Simulation summary

| Formula | System | Theory | Remark | Increase in infrared intensity per cell (equivalent single line of the same height) [km/mol] |
|---|---|---|---|---|
| α-cristobalite SiO2(101) surface with 4.9 single silanol groups per nm² | gain peak (mostly the O-H stretch of weakly hydrogen-bonded OH bonded to Si; the lower in wavenumber of 2 such) in the infrared difference spectrum (after less before, reacting groups only, field normal to the surface, 20 cm-1 line width) of the step Ta-O-H* + HfCl4 → Ta-O-HfCl3* + HCl (earlier: TaCl5 binds at O-H and loses Cl as HCl, then H2O replaces the grafted group's Cl with OH, releasing HCl (four times)), 1.6 nm² supercell | r2SCAN+rVV10 | not checked against measurements; the product may have lower forms | 14 |
| Si(100)-(2×1) with the dangling bond of each dimer atom saturated by H | gain peak (mostly the antisymmetric deformation of CH3 bonded to N) in the infrared difference spectrum (after less before, reacting groups only, field normal to the surface, 20 cm-1 line width) of the step Si-H* + HfCp(NMe2)3 → Si-Hf(C5H5)(NMe2)2* + HNMe2, 1.2 nm² supercell | r2SCAN+rVV10 | not checked against measurements; the product may have lower forms | 2.4 |
| bare Mo(110) surface | gain peak (mostly the umbrella of CH3 bonded to three Mo) in the infrared difference spectrum (after less before, reacting groups only, field normal to the surface, 20 cm-1 line width) of the step AlMe3 → AlMe2* + Me*, 1.1 nm² supercell | r2SCAN+rVV10 | not checked against measurements; the product may have lower forms | 12 |
| amorphous InGaZnO4 with 6.9 OH per nm² | gain peak (mostly the symmetric C-H stretch of CH3 bonded to C) in the infrared difference spectrum (after less before, reacting groups only, field normal to the surface, 20 cm-1 line width) of the step O-AlMe(OiPr)* + H2O → O-Al(OH)(OiPr)* + CH4 (earlier: AlMe2(OiPr) monomer binds at O-H and loses Me as CH4), 1.2 nm² cell | r2SCAN+rVV10 | not checked against measurements; one small patch, and a learned potential made the glass; the product may have lower forms | 2.6 |